First-principles data

Calculations on cubic niobium nitride [Fm-3m, No. 225] (equitriaxial tensile stress state) with RPBE (remark: in r2SCAN the structure is unstable, or nearly so, even before it's strained) yield a hydrostatic stress σh (tension positive) at 0.8% average linear strain of 6.64 GPa, a hydrostatic stress σh (tension positive) at 2% average linear strain of 15.2 GPa, a hydrostatic stress σh (tension positive) at 4% average linear strain of 26.5 GPa, a hydrostatic stress σh (tension positive) at 6% average linear strain of 34.6 GPa, a hydrostatic stress σh (tension positive) at 8% average linear strain of 40.2 GPa and a hydrostatic stress σh (tension positive) at 10% average linear strain of 43.9 GPa.